DFT results

Compound; Space group; System; Theory; Remark; Result
GaInZnO4; R3m; Ar in an interstitial position (Ar_i); HSE06; -; "nearest-neighbor Ar-Zn distance (charge state +2) 2.42 angstrom; nearest-neighbor Ar-Zn distance (charge state 0) 2.34 angstrom"
tetragonal (P42/nmc) HfO2 co-doped with Al on 6.25% and Ce on 3.12% of the cation sites, with compensating vacancies on 1.56% of the O sites; -; fully relaxed Hf29Al2CeO63 supercell, one special quasi-random structure; PBEsol; "not checked against measurements; the tetragonal cell is distorted, and is tetragonal only on average"; theoretical energy gap (counting any defect levels) 2.1 eV
homolytic Ni–allyl bond cleavage in gas-phase Ni(allyl); -; -; ωB97M-V//ωB97X-D3(BJ); not checked against measurements; bond dissociation energy D_0 2.01 eV
magnesium- and zirconium-codoped wurtzite AlN, with 8.33% and 8.33% of cation sites occupied, respectively; -; fully relaxed Al40Mg4Zr4N48 supercell, one special quasi-random structure; r2SCAN+rVV10; -; piezoelectrically stiffened longitudinal sound velocity along the c axis 9.86 km s⁻¹
IrSi growth on Si-terminated IrSi(011) (unit cell with b < a < c) by thermal ALD with sequential pulses of (η5-C5H5)Ir(CO)2 and Si3H8; -; doses: 10 Pa for 2 s then 100 Pa for 10 s, with 5 s purges; a mean-field microkinetic model on optB88-vdW//rev-vdW-DF2 (worse than guessing on published processes); "this model missed its lab check; growth from the precursor alone may be false; the precursor already loosens a ligand as it lands; the model has no sink for the precursor's carbon, so any that stays limits growth; self-limited growth, off the film's composition"; "net Ir deposition per ALD cycle at 400 °C 12 atoms/nm²; net Si deposition per ALD cycle at 400 °C 20 atoms/nm²"
MoP; P-6m2; unsupported 1.11-nm-thick nanosheet with (0001) faces, made, 7 atomic layers, Mo-terminated on both sides, ordered N adlayer of 5.5 atoms/nm² on the top surface, T = 300 K, transport along [11-20]; PBEsol + non-self-consistent spin-orbit coupling on rescaled r2SCAN geometries; not checked against measurements; "width-normalized ballistic conductance at ΔE_F = -0.2 eV 7.37 G₀/nm; width-normalized ballistic conductance at ΔE_F = -0.1 eV 6.98 G₀/nm; width-normalized ballistic conductance at ΔE_F = +0.1 eV 6.14 G₀/nm; width-normalized ballistic conductance at ΔE_F = +0.2 eV 5.12 G₀/nm"
Ga8CoY2; P4/mmm; r2SCAN-relaxed structure; PBEsol + Boltzmann transport with a constant mean free path; "the same calculation in r2SCAN missed its lab check; so anisotropic that a polycrystal's value can lie far from the mean"; "effective carrier density derived from the magnitude of the averaged Hall coefficient at 295 K 2.12 ×10²² cm⁻³; 295 K Hall mobility per nm of MFP 2.06 cm2/V·s"
Si monovacancy in the vicinity of the Si0.75Ge0.25(001)/SiO2 interface with Si0.75Ge0.25 biaxially strained to the Si lattice parameter; -; d_int = 8.9 Å in Si0.75Ge0.25 (interface #2), 1NN shell: 1 Ge, 3 Si; HISS; "one site in one model; one charge is only metastable; not converged with the cell's size; the same calculation in HSE06 missed its lab check"; (+2/+1) charge transition level above the VBM of Si0.75Ge0.25 -0.23 eV
the aqueous cleavage of the Si-Br bond of SiH2(SiH3)-Br (a cluster model of silicon after a halogen's etch) by F⁻; -; 3 further explicit waters, etchant at 1 mol/L, associative path; DLPNO-CCSD(T)/CBS//B3LYP-D4 plus ωB97M-V/SMD solvation; "this method missed its lab check; the change with temperature is unreliable; rough, as its top isn't a saddle"; common logarithm of the transition-state theory (TST) rate per bond per second in 1 molar etchant at 80 °C 6.5
hydrogen-covered Si(001) with a (2×1) reconstruction; -; "reaction GeH3SiH3(g) + H* → SiH3* + GeH4(g) (exchange with a surface group; the two bonds swap partners) at a surface Ge atom next to Ge, 2.36 nm² supercell"; r2SCAN+rVV10; -; newly formed Si–Ge bond distance in the final state 2.37 angstrom
bond scission of adsorbed CH3CHCH that gives CH3CCH* and H* on molybdenum (321); -; -; harmonic transition-state theory on optB88-vdW//rev-vdW-DF2; "the same calculation in rev-vdW-DF2 missed its lab check on barriers; no saddle was found on the path"; "log10 of the forward rate constant in s⁻¹ at 200 °C 12.6; log10 of the forward rate constant in s⁻¹ at 300 °C 13.0; log10 of the forward rate constant in s⁻¹ at 400 °C 13.1; log10 of the backward rate constant in site⁻¹ s⁻¹ at 300 °C and unit coverages 2.3"
free pair of neutral scandium and mercury atoms; -; lowest electronic state found, head-on collision, vs. center-of-mass energy; scalar-relativistic MP2; not checked against measurements; "closest-approach distance at 1 eV 2.405 angstrom; closest-approach distance at 3 eV 2.102 angstrom; closest-approach distance at 10 eV 1.747 angstrom; closest-approach distance at 30 eV 1.439 angstrom; closest-approach distance at 100 eV 1.129 angstrom"
bare W(110) surface versus an amorphous Si3N4 surface with 4.3 NH2 per nm² and 4.3 NH per nm²; -; "initial uptake of dichlorobis(cyclopentadienyl)hafnium after the inhibitor aniline (100 Pa; a layer with a one-molecule gap in each cell wherever it stays), precursor supplied at 10 Pa"; transition-state theory on optB88-vdW//r2SCAN+rVV10 (no better than guessing on published processes); "r2SCAN+rVV10 missed its lab check on sticking probabilities; first steps on ideal surfaces, not a film's selectivity; one patch of a glass that a learned potential made; the reference surface relaxed to a lower form; the slab has a lower form; this approach missed its lab check on selectivity; uptake on W(110) may be too high"; log10 of the relative uptake rate on W(110) versus Si3N4 at 150 °C 6.0
amorphous ternary oxide containing indium and gallium in a mole ratio of 2 to 1; -; O atom (of those within 4 Å) whose 1s level changes most at an O vacancy (charge 0); r2SCAN; "such values missed their lab check; a learned potential made the glass; some sites may ionize in a larger cell; some sites include a lasting rearrangement of the glass"; "unsigned ¹⁷O QCC (C_Q), avg. of 6 sites 4.21 MHz; ¹⁷O C_Q magnitude (min of 6 sites) 2.26 MHz; largest absolute ¹⁷O quadrupole coupling constant C_Q among 6 sites 5.33 MHz; SD (1σ) of abs(C_Q) for ¹⁷O over 6 sites 1.13 MHz"
bare W(110) versus amorphous SiO2 with 4.1 OH per nm²; -; "initial uptake of MoOCl4 after the inhibitor 3-hexyne (100 Pa; a full layer wherever it stays), precursor at 10 Pa"; transition-state theory on optB88-vdW//r2SCAN+rVV10 (no better than guessing on published processes); "r2SCAN+rVV10 missed its lab check on sticking probabilities; first steps on ideal surfaces, not a film's selectivity; one patch of a glass that a learned potential made; the limits are for a further step that takes 1 s or no time; the slab has a lower form; this approach missed its lab check on selectivity; uptake on W(110) is rough"; "lower limit of log10 of the uptake-rate ratio W(110)/SiO2 at 250 °C -4.6; lower limit of log10 of the uptake-rate ratio W(110)/SiO2 at 400 °C -6.6; lower limit of log10 of the uptake-rate ratio W(110)/SiO2 at 550 °C -7.8; orders of magnitude by which uptake on W(110) is faster than on SiO2 at 250 °C, upper limit 1.1; orders of magnitude by which uptake on W(110) is faster than on SiO2 at 400 °C, upper limit -1.6; orders of magnitude by which uptake on W(110) is faster than on SiO2 at 550 °C, upper limit -1.3"
amorphous GaF3 (a-GaF3); -; reaction Ga* + 3 F* + 3 Hacac(g) → Ga vacancy + Ga(acac)3(g) + 3 HF(g) at a top Ga atom (originally bonded to 5 F), 1.39 nm² surface cell; HSE06-D3(BJ)//r2SCAN+rVV10; "r2SCAN+rVV10 missed its lab check on which materials etch; one site of one small amorphous model"; overall reaction energy per removed atom 1.62 eV
unmodified WO3(001) in the monoclinic phase; -; ordered monolayer of the amine C6H7N (R-NH2 → RNH2*, R = phenyl), packing density 1.84 molecules/nm², 1 per supercell; rev-vdW-DF2; "this kind of calculation missed its lab check; such tilts were far too large"; polar angle of the tail axis measured from the substrate normal 47 degrees
breaking of the Zr-O bond by aqueous F⁻ in zirconium silicate modeled as the cluster Zr(OH)3-OSi(OH)3; -; 3 additional explicit water molecules, 1 M etchant, pathway in which the metal first binds the incoming group; PBE0-D3(BJ)/SMD//B3LYP-D4; "this method missed its lab check; includes the metal's uptake of water; the metal may hold too few waters; forms with a further bridge, which can be much lower, were left out"; "G(reactant complex) − G(separated reactants) at 25 °C -29.4 kJ mol⁻¹; Gibbs free energy of the first transition state (Zr-F bond formation) relative to the separated reactants at 25 °C 3.3 kJ mol⁻¹; relative Gibbs energy of intermediate 1 (bond intact, new group other than H2O on the metal center, 25 °C, separated reactants = 0) -50.1 kJ mol⁻¹; free energy at 25 °C of the second activated complex (2 hydrogen transfers) relative to the sum of the individual reactant free energies -16.9 kJ mol⁻¹; ΔG of the second intermediate vs. separated reactants (bond intact, new ligand other than H2O on the metal, 25 °C) -23.6 kJ mol⁻¹; free energy at 25 °C of the third activated complex (cleavage of the Zr-O bond) with the separated reactants taken as zero -7.6 kJ mol⁻¹"
Si(100)-(2×1) surface with every surface dimer terminated by one Cl per atom; -; "etch step Cl(g) → Cl (on its neighbour Si), with the surface's Ge-Si (the named bond) parted (the first reaction of Cl• near the Ge-Si dimer bond of (*Si)2(*SiCl)GeCl; Ge in place of the reacting Si atom), 1.18 nm² surface cell"; rev-vdW-DF2//r2SCAN+rVV10; "not checked against measurements; without the halogen atom's spin-orbit coupling"; energy of adsorption before the reaction step (negative if bound) -0.47 eV
nonpolar o-phase (Pbcn) ZrO2 (101) film with 3 layers of metal ions and vacuum on both sides; -; Miller indices referred to a 5.0 × 5.6 × 5.2 Å cell, clean surface; r2SCAN+rVV10; "this method missed its lab check; the Pbcn crystal isn't quite a minimum; the film left that phase as it relaxed, and what it became depends on the search"; "deviation of the cation interplanar spacing d_1,2 from its bulk value (planes indexed from the higher-vacuum-level surface) 24.0 %; deviation of the cation interplanar spacing d_2,3 from its bulk value (planes indexed from the higher-vacuum-level surface) -34.2 %"
amorphous 3:1:2 indium-gallium-zinc oxide; -; "O atom (bonded to 2 Ga and 1 Zn; to 1 In and 2 Ga without the defect; 2.97 Å from the defect) at an O vacancy holding two H (charge +2; as one H on metal and a hydroxyl; the missing O was bonded to 1 In, 1 Ga and 2 Zn; nearest metals Zn at 1.7 Å, Ga at 2.0 Å, Zn at 2.1 Å, In at 3.0 Å and Ga at 3.4 Å)"; r2SCAN; "not checked against measurements; a learned potential made the glass; includes a lasting rearrangement of the glass; without the cell's charged background, about 0.2 eV higher per unit of positive charge; with the core hole its sign may differ"; "initial-state O 1s core-level binding energy shift relative to the O average in the defect-free film 0.45 eV; O 1s BE shift (initial state only, same atom, defective minus pristine) -0.02 eV"
2H-AlN; -; As on the N site (As_N), charge +1, spin 1/2, about C3v symmetry, nucleus: Al with 4 N at 1.90 to 1.91 Å, 3.13 Å from the atom with the most spin; PBEsol on HSE06 geometries; -; "²⁷Al quadrupolar coupling constant 1.14 MHz; net spin within the atom's Voronoi cell 0.005 electrons"
substitutional F on the O site in amorphous In-Ga-O (In:Ga = 1:1); -; at an O position whose bonds measured 1.98 and 2.04 Å to Ga and 2.16 and 2.54 Å to In before the defect was created; HSE06 (relaxed in HSE06); "a learned potential made the glass; not checked against measurements; one site in one model"; "reaction energy E_r for occupying the vacant O site from ½F2 (charge state going from 0 to +1, electron chemical potential at the CBM, negative if downhill) -4.80 eV; reaction energy E_r for occupying the vacant O site from ½F2 (charge state going from +2 to +1, electron chemical potential at the CBM, negative if downhill) -5.10 eV"
parallel bilayer of BN in Ab Ab stacking; -; compressed along the stacking direction at 4 GPa, stacking written bottom first, anions in caps; HSE06-D3(BJ) on r2SCAN+rVV10 geometries; "not checked against measurements; sensitive to the layer spacing, which this method didn't relax"; energy (enthalpy) relative to Ab Bc stacking 57.16 meV per unit cell